Calculated properties

NF<sub>3</sub> on the clean rutile SnO<sub>2</sub>(110) surface, associative (non-dissociative) adsorption at 0.78 nm⁻²
functional: r2SCAN+rVV10
remark: at best metastable, as a reacted form is lower in r2SCAN+rVV10
shortest bond from adsorbate N to surface Sn: 2.58 Å
largest change in F-N bond length on adsorption: -0.023 Å